Calculated properties

Calculations on an O atom (bonded to 2 In and 1 Ga; to 3 In and 1 Ga without the defect; 3.40 Å from the defect) at an O vacancy (charge 0; the missing O was bonded to 4 In; nearest metals In at 1.6 Å, In at 2.2 Å, In at 2.2 Å, In at 2.6 Å and In at 3.6 Å) in amorphous In-Ga mixed oxide with a molar In-to-Ga ratio of 2:1 with r2SCAN (remark: not checked against measurements; a learned potential made the glass; with the core hole its sign may differ) yield an initial-state ΔBE(O 1s) vs. the O mean in the defect-free film of -0.35 eV and an O 1s binding energy shift in the initial-state approximation, relative to the same atom without the defect of -0.06 eV.

Calculations on an O atom (bonded to 1 In and 2 Ga; 3.53 Å from the defect) at interstitial H (charge -1; as H on metal; nearest metals Ga at 1.7 Å, Ga at 1.9 Å, In at 3.3 Å, Ga at 3.4 Å and Ga at 3.4 Å) in amorphous In-Ga mixed oxide with a molar In-to-Ga ratio of 1:2 with r2SCAN (remark: not checked against measurements; a learned potential made the glass; usually not the lowest form at this charge; without the cell's charged background, about 0.2 eV higher per unit of positive charge; with the core hole its sign may differ) yield an initial-state ΔBE(O 1s) vs. the O mean in the defect-free film of -0.39 eV and an O 1s binding energy shift in the initial-state approximation, relative to the same atom without the defect of -0.07 eV.

Calculations on an O atom (bonded to 1 In and 2 Ga; 3.89 Å from the defect) at an O vacancy with one H 3.7 Å away (charge -1; as H on metal; the missing O was bonded to 2 In and 1 Ga; the metals nearest to the vacant site are In at 2.0 Å, In at 2.0 Å, In at 3.4 Å, In at 3.4 Å and In at 3.5 Å) in amorphous In-Ga mixed oxide with a molar In-to-Ga ratio of 3:1 with r2SCAN (remark: not checked against measurements; a learned potential made the glass; metals trap two of the electrons, and in HSE06 such forms are almost never as stable as charge +1; without the cell's charged background, about 0.2 eV higher per unit of positive charge; with the core hole its sign may differ) yield an initial-state ΔBE(O 1s) vs. the O mean in the defect-free film of -0.53 eV and an O 1s binding energy shift in the initial-state approximation, relative to the same atom without the defect of -0.25 eV.

With r2SCAN, we obtain for an O atom (bonded to 4 In; 3.83 Å from the defect) at an O vacancy holding one H (charge -1; as H on metal; the missing O was bonded to 4 In; nearest metals In at 1.7 Å, In at 1.9 Å, In at 2.6 Å, In at 2.6 Å and In at 4.0 Å) in amorphous mixed oxide of indium, gallium and zinc in the atomic proportions 10:1:1 (remark: not checked against measurements; a learned potential made the glass; it may ionize in a larger cell; metals trap two of the electrons, and in HSE06 such forms are almost never as stable as charge +1; without the cell's charged background, about 0.2 eV higher per unit of positive charge; with the core hole its sign may differ) an initial-state ΔBE(O 1s) vs. the O mean in the defect-free film of 0.34 eV and an O 1s binding energy shift in the initial-state approximation, relative to the same atom without the defect of 0.13 eV.

With r2SCAN, we obtain for an O atom (bonded to 1 In and 2 Ga; 3.09 Å from the defect) at an O vacancy (charge 0; the missing O was bonded to 4 Ga; nearest metals Ga at 1.9 Å, Ga at 1.9 Å, Ga at 2.4 Å, Ga at 2.8 Å and Ga at 3.1 Å) in amorphous In-Ga mixed oxide with a molar In-to-Ga ratio of 1:5 (remark: not checked against measurements; a learned potential made the glass; includes a lasting rearrangement of the glass; with the core hole its sign may differ) an initial-state ΔBE(O 1s) vs. the O mean in the defect-free film of -0.40 eV and an O 1s binding energy shift in the initial-state approximation, relative to the same atom without the defect of -0.05 eV.

With r2SCAN, we obtain for an O atom (bonded to 3 In and 1 Zn; 3.02 Å from the defect) at an O vacancy with one H 3.7 Å away (charge -1; as H on metal; the missing O was bonded to 1 In and 2 Zn; the metals nearest to the vacant site are Zn at 1.7 Å, In at 1.8 Å, Zn at 1.8 Å, Zn at 3.0 Å and In at 3.4 Å) in amorphous In-Zn oxide (In:Zn = 2:1) (remark: not checked against measurements; a learned potential made the glass; it may ionize in a larger cell; metals trap two of the electrons, and in HSE06 such forms are almost never as stable as charge +1; without the cell's charged background, about 0.2 eV higher per unit of positive charge; with the core hole its sign may differ) an initial-state ΔBE(O 1s) vs. the O mean in the defect-free film of -0.34 eV and an O 1s binding energy shift in the initial-state approximation, relative to the same atom without the defect of 0.02 eV.

Calculations on an O atom (bonded to 1 In and 3 Zn; 2.95 Å from the defect) at an O vacancy (charge 0; the missing O was bonded to 1 In and 3 Zn; nearest metals Zn at 1.5 Å, Zn at 1.7 Å, Zn at 1.8 Å, In at 2.8 Å and In at 2.9 Å) in amorphous In-Zn oxide (In:Zn = 1:2) with r2SCAN (remark: not checked against measurements; a learned potential made the glass; with the core hole its sign may differ) yield an initial-state ΔBE(O 1s) vs. the O mean in the defect-free film of 0.17 eV and an O 1s binding energy shift in the initial-state approximation, relative to the same atom without the defect of 0.07 eV.

With r2SCAN, we obtain for an O atom (bonded to 2 In and 1 Zn; 2.71 Å from the defect) at an O vacancy holding one H (charge -1; as H on metal; the missing O was bonded to 2 In and 2 Zn; nearest metals Zn at 1.9 Å, In at 2.2 Å, In at 2.3 Å, Zn at 2.3 Å and Zn at 3.0 Å) in amorphous mixed oxide of indium, gallium and zinc in the atomic proportions 3:1:1 (remark: not checked against measurements; a learned potential made the glass; it may ionize in a larger cell; metals trap two of the electrons, and in HSE06 such forms are almost never as stable as charge +1; without the cell's charged background, about 0.2 eV higher per unit of positive charge; with the core hole its sign may differ) an initial-state ΔBE(O 1s) vs. the O mean in the defect-free film of -0.45 eV and an O 1s binding energy shift in the initial-state approximation, relative to the same atom without the defect of 0.09 eV.

Calculations on an O atom (bonded to 1 In and 2 Ga; 3.19 Å from the defect) at an O vacancy holding two H (charge +2; as one H on metal and a hydroxyl; the missing O was bonded to 2 In and 2 Ga; nearest metals Ga at 2.0 Å, In at 2.3 Å, Ga at 2.3 Å, In at 3.0 Å and In at 3.3 Å) in amorphous In-Ga mixed oxide with a molar In-to-Ga ratio of 1:1 with r2SCAN (remark: not checked against measurements; a learned potential made the glass; without the cell's charged background, about 0.2 eV higher per unit of positive charge; with the core hole its sign may differ) yield an initial-state ΔBE(O 1s) vs. the O mean in the defect-free film of 0.57 eV and an O 1s binding energy shift in the initial-state approximation, relative to the same atom without the defect of 0.49 eV.

With r2SCAN, we obtain for an O atom (bonded to 1 In, 1 Ga and 1 Zn; 3.97 Å from the defect) at interstitial H (charge -1; as H on metal; nearest metals In at 1.9 Å, In at 2.0 Å, In at 2.7 Å, In at 2.9 Å and In at 3.5 Å) in amorphous mixed oxide of indium, gallium and zinc in the atomic proportions 4:1:1 (remark: not checked against measurements; a learned potential made the glass; usually not the lowest form at this charge; without the cell's charged background, about 0.2 eV higher per unit of positive charge; with the core hole its sign may differ) an initial-state ΔBE(O 1s) vs. the O mean in the defect-free film of 0.23 eV and an O 1s binding energy shift in the initial-state approximation, relative to the same atom without the defect of -0.11 eV.

Calculations on an O atom (bonded to 1 In, 1 Ga and 1 Zn; 2.93 Å from the defect) at an O vacancy with one H 2.7 Å away (charge -1; as H on metal; the missing O was bonded to 1 In, 1 Ga and 1 Zn; the metals nearest to the vacant site are Zn at 1.8 Å, In at 1.8 Å, In at 2.8 Å, In at 2.9 Å and Ga at 3.1 Å) in amorphous In-Ga-Zn oxide (In:Ga:Zn = 4:2:3) with r2SCAN (remark: not checked against measurements; a learned potential made the glass; metals trap two of the electrons, and in HSE06 such forms are almost never as stable as charge +1; without the cell's charged background, about 0.2 eV higher per unit of positive charge; with the core hole its sign may differ) yield an initial-state ΔBE(O 1s) vs. the O mean in the defect-free film of 0.04 eV and an O 1s binding energy shift in the initial-state approximation, relative to the same atom without the defect of 0.17 eV.

Calculations on an O atom (bonded to 2 In and 1 Ga; 1.80 Å from the defect) at interstitial H (charge +1; as a hydroxyl; nearest metals Ga at 2.5 Å, In at 2.7 Å, In at 2.9 Å, Zn at 3.1 Å and Ga at 3.1 Å) in amorphous mixed oxide of indium, gallium and zinc in the atomic proportions 2:3:1 with r2SCAN (remark: not checked against measurements; a learned potential made the glass; without the cell's charged background, about 0.2 eV higher per unit of positive charge; with the core hole its sign may differ) yield an initial-state ΔBE(O 1s) vs. the O mean in the defect-free film of 0.29 eV and an O 1s binding energy shift in the initial-state approximation, relative to the same atom without the defect of 0.43 eV.

Calculations on an O atom (bonded to 3 Ga; 2.75 Å from the defect) at an O vacancy holding one H (charge -1; as H on metal; the missing O was bonded to 3 Ga; nearest metals Ga at 1.7 Å, Ga at 1.8 Å, Ga at 2.2 Å, Zn at 2.9 Å and Ga at 3.1 Å) in amorphous Ga-Zn mixed oxide with a molar Ga-to-Zn ratio of 2:1 with r2SCAN (remark: not checked against measurements; a learned potential made the glass; metals trap two of the electrons; without the cell's charged background, about 0.2 eV higher per unit of positive charge; with the core hole its sign may differ) yield an initial-state ΔBE(O 1s) vs. the O mean in the defect-free film of 0.29 eV and an O 1s binding energy shift in the initial-state approximation, relative to the same atom without the defect of -0.39 eV.

Calculations on an O atom (bonded to 2 Ga and 1 Zn; to 2 Ga and 2 Zn without the defect; 2.25 Å from the defect) at an O vacancy holding one H (charge -1; as H on metal; the missing O was bonded to 2 Ga and 2 Zn; nearest metals Ga at 1.8 Å, Zn at 2.2 Å, Ga at 2.4 Å, Zn at 3.3 Å and Ga at 3.6 Å) in amorphous mixed oxide of indium, gallium and zinc in the atomic proportions 1:3:2 with r2SCAN (remark: not checked against measurements; a learned potential made the glass; metals trap two of the electrons, and in HSE06 such forms are almost never as stable as charge +1; without the cell's charged background, about 0.2 eV higher per unit of positive charge; with the core hole its sign may differ) yield an initial-state ΔBE(O 1s) vs. the O mean in the defect-free film of 0.42 eV and an O 1s binding energy shift in the initial-state approximation, relative to the same atom without the defect of 0.19 eV.

With r2SCAN, we obtain for an O atom (bonded to 2 Ga and 1 Zn; to 3 Ga and 1 Zn without the defect; 2.87 Å from the defect) at an O vacancy holding two H (charge +2; as one H on metal and a hydroxyl; the missing O was bonded to 3 Ga; nearest metals Ga at 1.6 Å, Ga at 2.6 Å, Ga at 3.0 Å, Ga at 3.3 Å and Ga at 3.3 Å) in amorphous Ga-Zn mixed oxide with a molar Ga-to-Zn ratio of 5:1 (remark: not checked against measurements; a learned potential made the glass; without the cell's charged background, about 0.2 eV higher per unit of positive charge; with the core hole its sign may differ) an initial-state ΔBE(O 1s) vs. the O mean in the defect-free film of -0.01 eV and an O 1s binding energy shift in the initial-state approximation, relative to the same atom without the defect of 0.01 eV.

Calculations on an O atom (bonded to 4 In; 2.66 Å from the defect) at an O vacancy holding one H (charge -1; as H on metal; the missing O was bonded to 1 In, 1 Ga and 1 Zn; nearest metals Zn at 1.7 Å, Ga at 1.7 Å, In at 2.3 Å, In at 2.8 Å and Zn at 3.2 Å) in amorphous mixed oxide of indium, gallium and zinc in the atomic proportions 2:1:3 with r2SCAN (remark: not checked against measurements; a learned potential made the glass; it may ionize in a larger cell; metals trap two of the electrons, and in HSE06 such forms are almost never as stable as charge +1; without the cell's charged background, about 0.2 eV higher per unit of positive charge; with the core hole its sign may differ) yield an initial-state ΔBE(O 1s) vs. the O mean in the defect-free film of -0.15 eV and an O 1s binding energy shift in the initial-state approximation, relative to the same atom without the defect of -0.17 eV.

Calculations on an O atom (bonded to 1 Ga and 3 Zn; 3.35 Å from the defect) at interstitial H (charge -1; as a hydroxyl; nearest metals Zn at 2.3 Å, Zn at 2.4 Å, Zn at 2.6 Å, Zn at 2.7 Å and Ga at 3.0 Å) in amorphous Ga-Zn mixed oxide with a molar Ga-to-Zn ratio of 1:2 with r2SCAN (remark: not checked against measurements; a learned potential made the glass; metals trap two of the electrons, and in HSE06 such forms are almost never as stable as charge +1; includes a lasting rearrangement of the glass; without the cell's charged background, about 0.2 eV higher per unit of positive charge; with the core hole its sign may differ) yield an initial-state ΔBE(O 1s) vs. the O mean in the defect-free film of -0.33 eV and an O 1s binding energy shift in the initial-state approximation, relative to the same atom without the defect of -0.31 eV.

With r2SCAN, we obtain for an O atom (bonded to 3 Ga; 2.88 Å from the defect) at an O vacancy holding two H (charge +2; as one H on metal and a hydroxyl; the missing O was bonded to 3 Ga; nearest metals Ga at 1.8 Å, Ga at 1.8 Å, Ga at 2.3 Å, Ga at 2.9 Å and Ga at 3.3 Å) in amorphous-phase Ga2O3 (remark: not checked against measurements; a learned potential made the glass; without the cell's charged background, about 0.2 eV higher per unit of positive charge; with the core hole its sign may differ) an initial-state ΔBE(O 1s) vs. the O mean in the defect-free film of 0.46 eV and an O 1s binding energy shift in the initial-state approximation, relative to the same atom without the defect of 0.10 eV.

Calculations on an O atom (bonded to 2 Ga and 1 Zn; 2.15 Å from the defect) at an O vacancy holding two H (charge +2; as one H on metal and a hydroxyl; the missing O was bonded to 3 In and 1 Zn; nearest metals Zn at 1.9 Å, In at 2.1 Å, In at 2.2 Å, Ga at 3.7 Å and In at 3.8 Å) in amorphous mixed oxide of indium, gallium and zinc in the atomic proportions 2:1:2 with r2SCAN (remark: not checked against measurements; a learned potential made the glass; without the cell's charged background, about 0.2 eV higher per unit of positive charge; with the core hole its sign may differ) yield an initial-state ΔBE(O 1s) vs. the O mean in the defect-free film of 0.34 eV and an O 1s binding energy shift in the initial-state approximation, relative to the same atom without the defect of 0.48 eV.

With r2SCAN, we obtain for an O atom (bonded to 4 Zn; 2.61 Å from the defect) at interstitial H (charge -1; as H on metal; nearest metals Zn at 1.6 Å, Zn at 1.8 Å, Zn at 3.1 Å, Zn at 3.2 Å and Ga at 3.3 Å) in amorphous Ga-Zn mixed oxide with a molar Ga-to-Zn ratio of 1:5 (remark: not checked against measurements; a learned potential made the glass; usually not the lowest form at this charge; without the cell's charged background, about 0.2 eV higher per unit of positive charge; with the core hole its sign may differ) an initial-state ΔBE(O 1s) vs. the O mean in the defect-free film of -0.61 eV and an O 1s binding energy shift in the initial-state approximation, relative to the same atom without the defect of -0.37 eV.

With r2SCAN, we obtain for an O atom (bonded to 2 In and 1 Zn; to 2 In and 2 Zn without the defect; 3.99 Å from the defect) at an O vacancy holding one H (charge -1; as H on metal; the missing O was bonded to 1 In, 1 Ga and 2 Zn; nearest metals Zn at 1.9 Å, Zn at 2.0 Å, Ga at 2.0 Å, In at 2.2 Å and Zn at 2.8 Å) in amorphous mixed oxide of indium, gallium and zinc in the atomic proportions 1:3:6 (remark: not checked against measurements; a learned potential made the glass; it may ionize in a larger cell; metals trap two of the electrons, and in HSE06 such forms are almost never as stable as charge +1; without the cell's charged background, about 0.2 eV higher per unit of positive charge; with the core hole its sign may differ) an initial-state ΔBE(O 1s) vs. the O mean in the defect-free film of -0.78 eV and an O 1s binding energy shift in the initial-state approximation, relative to the same atom without the defect of -0.42 eV.

Calculations on an O atom (bonded to 4 Zn; 3.42 Å from the defect) at interstitial H (charge -1; as a hydroxyl; nearest metals Zn at 2.6 Å, In at 2.7 Å, Ga at 2.8 Å, Zn at 2.8 Å and In at 2.8 Å) in amorphous mixed oxide of indium, gallium and zinc in the atomic proportions 5:1:6 with r2SCAN (remark: not checked against measurements; a learned potential made the glass; it may ionize in a larger cell; metals trap two of the electrons, and in HSE06 such forms are almost never as stable as charge +1; without the cell's charged background, about 0.2 eV higher per unit of positive charge; with the core hole its sign may differ) yield an initial-state ΔBE(O 1s) vs. the O mean in the defect-free film of 0.66 eV and an O 1s binding energy shift in the initial-state approximation, relative to the same atom without the defect of 0.09 eV.

With r2SCAN, we obtain for an O atom (bonded to 1 Ga and 3 Zn; 2.91 Å from the defect) at an O vacancy with one H 2.1 Å away (charge -1; as H on metal; the missing O was bonded to 2 Ga and 1 Zn; the metals nearest to the vacant site are Ga at 1.4 Å, Ga at 1.4 Å, Zn at 2.1 Å, In at 3.1 Å and Zn at 3.1 Å) in amorphous In-Ga-Zn oxide (In:Ga:Zn = 1:1:2) (remark: not checked against measurements; a learned potential made the glass; metals trap two of the electrons, and in HSE06 such forms are almost never as stable as charge +1; without the cell's charged background, about 0.2 eV higher per unit of positive charge; with the core hole its sign may differ) an initial-state ΔBE(O 1s) vs. the O mean in the defect-free film of 0.24 eV and an O 1s binding energy shift in the initial-state approximation, relative to the same atom without the defect of 0.33 eV.

With r2SCAN, we obtain for an O atom (bonded to 4 In; 2.98 Å from the defect) at an O vacancy holding two H (charge +2; as one H on metal and a hydroxyl; the missing O was bonded to 2 In and 1 Zn; nearest metals Zn at 1.9 Å, In at 2.3 Å, In at 2.5 Å, Zn at 2.7 Å and In at 3.4 Å) in amorphous In-Zn oxide (In:Zn = 5:1) (remark: not checked against measurements; a learned potential made the glass; without the cell's charged background, about 0.2 eV higher per unit of positive charge; with the core hole its sign may differ) an initial-state ΔBE(O 1s) vs. the O mean in the defect-free film of 0.16 eV and an O 1s binding energy shift in the initial-state approximation, relative to the same atom without the defect of -0.08 eV.